First-principles data

When a neutral O vacancy in Bi2Ru2O7 in Fd-3m is calculated with DFT (r2SCAN), the net moment change per monovacancy (ΔM_vac) is 0.01 μ_B.

We ran DFT (r2SCAN) on a neutral Ca vacancy (V_Ca) in hexagonal RbCaAu₂As₂ in P6̄m2 and found that its net moment change per monovacancy (ΔM_vac) is 0.00 μ_B.

When a neutral Cu vacancy (V_Cu) in hexagonal CaY₃CuAu₃Si₄ in P6₃/mmc is calculated with DFT (r2SCAN), the net moment change per monovacancy (ΔM_vac) is 0.00 μ_B.

When a neutral N vacancy (V_N) in cubic Ti₅Ta₃N₈ in Im3̄m is calculated with DFT (r2SCAN), the net moment change per monovacancy (ΔM_vac) is 0.00 μ_B.

We ran DFT (r2SCAN) on a neutral N vacancy (V_N) in hexagonal KB₄CN₃ in P6̄m2 and found that its net moment change per monovacancy (ΔM_vac) is 1 μ_B.

When a neutral N vacancy (V_N) in monoclinic ScTi₅N₄ in C2/m is calculated with DFT (r2SCAN), the net moment change per monovacancy (ΔM_vac) is 0.00 μ_B.

We ran DFT (r2SCAN) on a neutral O vacancy (Vac_O) in orthorhombic Ta₇V₃O₂₀ in Cmmm and found that its net moment change per monovacancy (ΔM_vac) is 2 μ_B.

When a neutral Al vacancy (V_Al) in orthorhombic Ti₆AlC₄ in Cmcm is calculated with DFT (r2SCAN), the net moment change per monovacancy (ΔM_vac) is 0.87 μ_B.

We ran DFT (r2SCAN) on a neutral O vacancy in Ba5Nb5O14 in P2/m and found that its net moment change per monovacancy (ΔM_vac) is 0.28 μ_B.

We ran DFT (r2SCAN) on a neutral O vacancy (V_O) in monoclinic Y₂MgNiO₆ in P2₁/c and found that its net moment change per monovacancy (ΔM_vac) is 0.00 μ_B.

When a neutral Mg vacancy (V_Mg) in tetragonal Ag₃Mg₆ZnAl₂Te₁₂ in I4̄2m is calculated with DFT (r2SCAN), the net moment change per monovacancy (ΔM_vac) is 0.00 μ_B.

We ran hybrid DFT (HSE06) on a neutral O vacancy (V_O) in trigonal PbAs₂O₆ in P3̄1m and found that its net moment change per monovacancy (ΔM_vac) is 0.00 μ_B.

We ran DFT (r2SCAN) on a neutral Cu vacancy in KCu7S4 in P1 and found that its net moment change per monovacancy (ΔM_vac) is 0.00 μ_B.

We ran DFT (r2SCAN) on a neutral Na vacancy (V_Na) in monoclinic Na₃Li₄SrAg₂Mg₂Te₈ in C2/m and found that its net moment change per monovacancy (ΔM_vac) is 0.00 μ_B.

We ran r2SCAN+rVV10 on a neutral N vacancy (V_N) in rhombohedral ScZr₂N₂ in R3̄m and found that its net moment change per monovacancy (ΔM_vac) is -1.41 μ_B.

We ran DFT (r2SCAN) on a neutral Zn vacancy (V_Zn) in tetragonal Sc₃Ag₂Zn₂ in I4mm and found that its net moment change per monovacancy (ΔM_vac) is 0.00 μ_B.

We ran r2SCAN+rVV10 on a neutral Se vacancy (V_Se) in trigonal HgHfSe₂ in P3̄m1 and found that its net moment change per monovacancy (ΔM_vac) is 0.00 μ_B.

When a neutral Ni vacancy (V_Ni) in tetragonal Ni₅Pt₄ in I4/mmm is calculated with DFT (r2SCAN), the net moment change per monovacancy (ΔM_vac) is -1.05 μ_B.

We ran DFT (r2SCAN) on a neutral O vacancy (V_O) in cubic Na₃B₃Te₂O₁₂ in Ia3̄d and found that its net moment change per monovacancy (ΔM_vac) is 0.00 μ_B.

We ran r2SCANh on a neutral O vacancy (V_O) in rhombohedral GaAl(BO₃)₂ in R3̄ and found that its net moment change per monovacancy (ΔM_vac) is 0.00 μ_B.

When a neutral O vacancy (V_O) in cubic Sr₄CuFe₃O₁₂ in Im3̄m is calculated with DFT (r2SCAN), the net moment change per monovacancy (ΔM_vac) is 1.91 μ_B.

We ran DFT (r2SCAN) on a neutral O vacancy (V_O) in tetragonal Na₅ErMo₄O₁₆ in I4₁/a (remark: 4f moments left out) and found that its net moment change per monovacancy (ΔM_vac) is 0.00 μ_B.

We ran DFT (r2SCAN) on a neutral O vacancy (V_O) in monoclinic LiBTeO₅ in P2₁/c and found that its net moment change per monovacancy (ΔM_vac) is 0.00 μ_B.

We ran r2SCAN+U on a neutral Si vacancy in Na2Ca6Mn8H3Si15BO45 in P1 and found that its net moment change per monovacancy (ΔM_vac) is 0.00 μ_B.

When a neutral Te vacancy (V_Te) in rhombohedral LaInTe₂ in R3̄m is calculated with r2SCAN+rVV10, the net moment change per monovacancy (ΔM_vac) is 0.00 μ_B.

When a neutral S vacancy (V_S) in orthorhombic K₃Sr₁₆Sm₅As₂S₂₂ in Immm is calculated with r2SCAN+rVV10 (remark: 4f moments left out), the net moment change per monovacancy (ΔM_vac) is 1 μ_B.

When a neutral Mn vacancy (V_Mn) in hexagonal Y₃MnSi₅ in P6̄2m is calculated with DFT (r2SCAN), the net moment change per monovacancy (ΔM_vac) is -3.56 μ_B.

We ran DFT (r2SCAN) on a neutral S vacancy (V_S) in orthorhombic Ca₁₀As₂S₇ in Cmc2₁ and found that its net moment change per monovacancy (ΔM_vac) is 0.00 μ_B.

We ran DFT (r2SCAN) on a neutral N vacancy (V_N) in monoclinic CoW₃₁N₄₈ in Cm and found that its net moment change per monovacancy (ΔM_vac) is 0.00 μ_B.

When a neutral Y vacancy (V_Y) in monoclinic Y₉Co₈Al₇ in Pm is calculated with DFT (r2SCAN), the net moment change per monovacancy (ΔM_vac) is -0.76 μ_B.

We ran DFT (r2SCAN) on a neutral N vacancy in Mg3AsN in P63/mmc and found that its net moment change per monovacancy (ΔM_vac) is 0.99 μ_B.

When a neutral Se vacancy (V_Se) in rhombohedral Mg₆Ga₂As₂Se₅ in R3̄m is calculated with r2SCAN+rVV10, the net moment change per monovacancy (ΔM_vac) is 0.00 μ_B.